First-principles data

Crystal & Case & Method & Remark & per-cell infrared absorption intensity for light polarized normal to the surface [km/mol] \\
\hline
alpha-cristobalite SiO$_2$ (101) surface carrying 4.9 × 10¹⁴ single silanols/cm² & band of the C-C stretch of CH3 bonded to C (the 3rd highest in wavenumber of 3 such; 2 modes per cell) at the reacting site after the step O-H* + Mo(NtBu)2(NMe2)2 → O-Mo(NtBu)2(NMe2)* + HNMe2, simulation cell of 1.6 nm² & PBEsol & not checked against measurements; the product may have lower forms & 1.0 \\